First-principles data

non-crystalline InGaZnO4, Ga atom (bonded to 4 O; 3.48 Å from the defect) at interstitial H (charge -1; as H on metal; nearest metals Ga at 1.5 Å, Zn at 2.3 Å, Ga at 2.5 Å, Ga at 2.9 Å and Zn at 3.0 Å) by DFT (r2SCAN) (remark: not checked against measurements; a learned potential made the glass; the structure isn't a minimum in HSE06; usually not the lowest form at this charge; without the cell's charged background, about 0.2 eV higher per unit of positive charge; with the core hole its sign may differ) → initial-state contribution to the Ga 1s binding energy shift from the average over Ga atoms in the defect-free film -0.20 eV, initial-state chemical shift of the Ga 1s XPS binding energy from the same atom's defect-free value -0.14 eV
amorphous SiO2 with 4.1 OH groups/nm², N atom (in C3H9HfNO; bonded to 2 C and Hf) of the adsorbed product of the step (O)2Hf(NEtMe)2* + H2O → (O)2Hf(NEtMe)(OH)* + HNEtMe (earlier: Hf(NEtMe)4 binds at O-H and loses NEtMe as HNEtMe, then the grafted group loses NEtMe as HNEtMe to another O-H), adsorbed at an areal density of 0.69/nm² by HSE06 ΔSCF on r2SCAN+rVV10 geometries (remark: its lab check passed, but had no case like this; one small patch, and a learned potential made the glass; the surface is metastable, as it has a lower form; the product may have lower forms) → N 1s BE (vs. E_vac of the adsorbate-free surface, one-point calibration to experiment) 403.41 eV
reaction C2H5* + O* → C2H4* + OH* on the Ru(10-15) surface by harmonic transition-state theory on r2SCAN+rVV10//rev-vdW-DF2 (remark: the same calculation in rev-vdW-DF2 missed its lab check on barriers) → log10 of the forward rate constant in site⁻¹ s⁻¹ at 200 °C and unit coverages -1.5, log10 of the forward rate constant in site⁻¹ s⁻¹ at 300 °C and unit coverages 1.0, log10 of the forward rate constant in site⁻¹ s⁻¹ at 400 °C and unit coverages 2.9, log₁₀(k_−1/s⁻¹), reverse step, per site with θ = 1 for each reacting adsorbate, T = 300 °C -0.3
amorphous Ga-Zn oxide (Ga:Zn = 1:1), O atom (bonded to 1 Ga and 3 Zn; 3.00 Å from the defect) at an O vacancy holding one H (charge -1; as H on metal; the missing O was bonded to 2 Ga and 2 Zn; nearest metals Ga at 1.3 Å, Zn at 1.8 Å, Zn at 2.1 Å, Zn at 3.2 Å and Zn at 3.4 Å) by HSE06 on r2SCAN geometries (remark: such values missed their lab check; a learned potential made the glass; metals trap two of the electrons, and in HSE06 such forms are almost never as stable as charge +1) → C_Q(¹⁷O) 3.83 MHz
fluorinated monoclinic HfO2(-111), with 18.3 F per nm², reaction Hf* + F* + Hacnac(g) → Hf(acnac)* + HF(g) (acnac = 4-iminopent-2-en-2-olate) at a top Hf atom (originally bonded to already come out onto the surface, 6.3 Å from its site, and has 6 F), in a rebuilt form of the surface, 1.31 nm² cell by rev-vdW-DF2//r2SCAN+rVV10 (remark: not checked against measurements; the surface has many rebuilt forms, and lower ones may exist; the surface is metastable, as it has a lower form) → reaction energy of the ligand's uptake -0.50 eV
clean Mo(110), reaction [C2H5O]* + HfCl4 → Cl* + [C2H5O]HfCl3 at a full inhibitor layer of ethanol (bound by EtOH → C2H5O* + ½ H2; 5.9 per nm²), less one molecule per cell,, 10 Pa gas pressure, 1.54 nm² cell by transition-state theory on rev-vdW-DF2//r2SCAN+rVV10 (remark: not checked against measurements; from a constrained structure, not a true saddle; its electronic state is in doubt; the reference layer relaxed to a lower form; the top may be a constrained point on the way into the layer; with estimated vibrations) → lg(r_net / s⁻¹) per site, competing pathways excluded, T = 150 °C -6.9, lg(r_net / s⁻¹) per site, competing pathways excluded, T = 250 °C -5.6, lg(r_net / s⁻¹) per site, competing pathways excluded, T = 350 °C -4.6
2×1-reconstructed clean Si(001), reaction SiCl2(g) → SiCl2* (addition to dangling bonds; the Si atom bridges the two sites) at the two atoms of one dimer (bare Si and bare Si), 2.36 nm² slab cell by RPBE//r2SCAN+rVV10 (remark: not checked against measurements) → reaction energy from separated reactants to product -1.71 eV
SiCl2CH3* → CH3* + SiCl2* on Ni/Si-terminated NiSi(111) by harmonic transition-state theory on optB88-vdW//rev-vdW-DF2 (remark: the same calculation in rev-vdW-DF2 missed its lab check on barriers) → decadic logarithm of the forward rate coefficient in s⁻¹ at 200 °C 1.4, decadic logarithm of the forward rate coefficient in s⁻¹ at 300 °C 3.3, decadic logarithm of the forward rate coefficient in s⁻¹ at 400 °C 4.7, log₁₀(k_−1/s⁻¹), reverse step, per site with θ = 1 for each reacting adsorbate, T = 300 °C -0.3
*AlClI2 → *AlClI + *I on the Al/Sc-terminated Al3Sc(111) facet by RPBE//rev-vdW-DF2 → transition-state energy relative to the adsorbed reactant 0.02 eV, transition-state level on the energy profile, with the gas-phase reactant as zero -1.15 eV
the 180° domain wall on (010) in polar orthorhombic (Pca21) ZrO2, with the tetragonal pattern reversed and the polar layers shifted by half a cell, strained across the polar axis by 0% along a and +1.5% along b by r2SCAN+rVV10 (remark: not checked against measurements) → ΔP across the domain wall with O confined to its cation tetrahedron 102.3 μC/cm², normal expansion at the domain wall, δ_⊥ 2 pm
gaseous MoMeCl4⁺, triplet, rearranged, cation of: tetrachloro(methyl)molybdenum by ωB97X-D3(BJ) → ZPE correction 1.192 eV
otherwise adsorbate-free Si(001)-(2×1), reaction H* + H* → H2(g) (recombinative desorption) at neighbouring atoms of two dimers in one row (Ge-H and Ge-H), 2.36 nm² slab cell by HSE06-D3(BJ)//r2SCAN+rVV10 (remark: not checked against measurements; a state with two lone dangling bonds may have a lower, spin-polarized form) → reaction energy including product desorption 1.14 eV, ΔE_rxn (adsorbed products, before desorption) 1.04 eV, E_des of the gaseous product 0.10 eV
N2 on the Co/Si-terminated (100) surface of CoSi at an initial SiCl coverage of 9.4 nm⁻², simulation cell of 1.17 nm² in the surface plane by r2SCAN+rVV10//rev-vdW-DF2 (remark: the same calculation in rev-vdW-DF2 missed its lab check on clean surfaces; the slab's lower magnetic state isn't used; it binds differently on the clean surface) → coverage-induced change in adsorption energy from the clean surface (positive if weaker) 1.01 eV
second intermediate in the aqueous cleavage of the Zn-O bond of Zn(OH)(H2O)2-OSn(OH)3 (a cluster model of an oxide of In, Ga, Zn or Sn, such as IGZO or ITO) by HF with H3O⁺, 3 further explicit waters, etchant at 1 mol/L, its parts already together, a path on which the metal first binds the new group; at this point: with the bond whole and a new group other than water on the metal by ωB97M-V/SMD//B3LYP-D4 → Wiberg bond index of the Zn–O bond to the leaving group 0.07, IAO partial charge of the central Zn 1.58 e, leaving O atom charge (IAO) -0.76 e, Wiberg index of the Zn–F bond just formed 0.16
gaseous MgCp2(PH3) by PBE0-D3(BJ) → μ 0.87 D, highest occupied molecular orbital eigenvalue, ε_HOMO -6.43 eV, computed HOMO–LUMO gap 6.10 eV, zero-point vibrational energy (ZPVE) 505.3 kJ mol⁻¹, standard entropy S° at 298 K 517 J/(mol K), harmonic wavenumber of the most intense infrared absorption 798 1/cm
amorphous InZnO_x (In/Zn = 1/3), H atom (neighbours Zn at 1.68 Å (which has 3 O), Zn at 1.78 Å (3 O); nearest O at 2.66 and 2.71 Å; H at 1.98 Å) with the most spin in its sphere at an O vacancy holding two H (charge +1; as two H on metals; the missing O was bonded to 1 In and 3 Zn; nearest metals Zn at 1.9 Å, Zn at 2.1 Å, Zn at 2.2 Å, In at 2.4 Å and Zn at 3.0 Å) by HSE06 on r2SCAN geometries (remark: a learned potential made the glass; the structure isn't a minimum in HSE06; this form is never the stable one in HSE06) → spin-up minus spin-down s-electron count in the atomic PAW sphere 0.166 electrons